First-principles data

| compound | theory | remark | minimum Ir-Ir distance [Å] |
|---|---|---|---|
| Σ3 (11 11 -1)/(115) [1-10] asymmetric tilt grain boundary in iridium, fcc phase | r2SCAN | may include another fault beside the boundary | 2.57 |